Calculated properties

Crystal, Space group, Case, Theory, Remark, Result
AgNaCl2, "P4/mmm, No. 123", -, PBE, -, reciprocal of the direction-averaged inverse hole effective mass 0.666 m_0
In2SeS, "R3m, No. 160", "free-standing 2D crystal, 1 layer", LDA, -, reciprocal of the direction-averaged inverse hole effective mass 3.625 m_0
lead dibromide, "Pnma, No. 62", -, LDA, doubtful, reciprocal of the direction-averaged inverse hole effective mass 0.900 m_0
Li4I3Cl, "Pm-3m, No. 221", -, PBEsol, doubtful, reciprocal of the direction-averaged inverse hole effective mass 0.873 m_0
SnZrBa2O6, "P4/mmm, No. 123", -, LDA, doubtful, reciprocal of the direction-averaged inverse hole effective mass 1.087 m_0
indium(I) bromide, "Cmcm, No. 63", "free-standing 2D crystal, 2 layers", LDA, -, reciprocal of the direction-averaged inverse hole effective mass 0.167 m_0
Ga2AlIn3N6, "Cm, No. 8", -, PBE+D3(BJ), -, reciprocal of the direction-averaged inverse hole effective mass 0.266 m_0; InGaN2–InAlN2 mixing energy (Cm endmembers as reference) 6.310 meV atom⁻¹
gallium(II) sulfide, "R-3m, No. 166", -, PBE+D3(BJ), -, reciprocal of the direction-averaged inverse hole effective mass 0.389 m_0
LaOBiS2, -, sheet, PBE, -, reciprocal of the direction-averaged inverse hole effective mass 0.113 m_0
Ba2PbTi3O9, P3m1, -, revPBE, -, reciprocal of the direction-averaged inverse hole effective mass 1.548 m_0
Zr2HfGeO8, "Pmmm, No. 47", -, PBEsol, -, reciprocal of the direction-averaged inverse hole effective mass 2.018 m_0
Al4MgZnO8, F-43m, -, PBE+D3, doubtful, reciprocal of the direction-averaged inverse hole effective mass 1.047 m_0
GaAlIn2O6, "R3, No. 146", -, revPBE+D3(BJ), -, reciprocal of the direction-averaged inverse hole effective mass 1.741 m_0; InAlO3–InGaO3 mixing energy (R3c endmembers as reference) 5.579 meV atom⁻¹
Ni2Y2SiTe, "R3m, No. 160", -, LDA, -, reciprocal of the direction-averaged inverse hole effective mass 0.361 m_0; polycrystalline shear modulus in the Voigt-Reuss-Hill approximation 54.05 GPa; aggregate Young's modulus Y (VRH) 138.4 GPa; elastic stiffness constant C11 177.0 GPa; elastic stiffness constant C12 66.42 GPa
LaYI6, R3, -, PBE+D3(BJ), -, reciprocal of the direction-averaged inverse hole effective mass 0.765 m_0; polycrystalline shear modulus in the Voigt-Reuss-Hill approximation 5.55 GPa; aggregate Young's modulus Y (VRH) 14.14 GPa; maximum zone-centre vibrational frequency of the computational cell 172.5 cm⁻¹; YI3–LaI3 mixing energy (R-3 endmembers as reference) 0.575 meV atom⁻¹; Poisson's ratio (Hill) 0.274
LiNa3H4, "Pm-3m, No. 221", -, PBEsol+D3(BJ), -, reciprocal of the direction-averaged inverse hole effective mass 0.935 m_0; polycrystalline shear modulus in the Voigt-Reuss-Hill approximation 26.83 GPa; aggregate Young's modulus Y (VRH) 61.76 GPa; maximum zone-centre vibrational frequency of the computational cell 961.8 cm⁻¹